Q: What does ωB97X-D3(BJ) give for the post-reactive complex for ReCl5 + AlI3 → ReCl4I + AlClI2 (ligand exchange, gas phase) (triplet spin state)?
A: The interatomic distance R(Re-Cl) for the bond cleaved during the reaction is 2.51 Å, the Re-Cl MBO (bond broken on reaction) is 0.50, the interatomic distance R(Al-I) for the bond cleaved during the reaction is 5.46 Å, the Al-I MBO (bond broken on reaction) is 0.00, the Re–I separation for the bond created by the reaction is 2.55 Å and the Mayer bond index of the Re-I bond that the reaction creates is 1.30.

Task: estimate the ωB97X-D3(BJ) result for the protonolysis reaction ReCl5(g) + HCOOH(g) → Re(HCOO)Cl4(g) + HCl(g).
Answer: r(Re–Cl) of the reacting bond in the first reactant 2.29 Å, Mayer bond order in reactant 1 of the Re–Cl bond involved in the reaction 1.04, Hirshfeld charge q_Re in reactant 1 0.46 e, length of the reacting H–O bond in the second reactant 0.97 Å and Mayer's bond order for the reacting hydrogen-oxygen bond in the second-listed reactant 0.95